crystal	space group	method	result
NiMn<sub>5</sub>Cl<sub>12</sub>	C2/m	r²SCAN+U+rVV10	hole mass (along a) 2.0 m_e; hole mass (along b) 2.0 m_e
C<sub>7</sub>H<sub>7</sub>Cl<sub>2</sub>N	P2<sub>1</sub>/c	r²SCAN+rVV10	distance to the next valence band 0.00 eV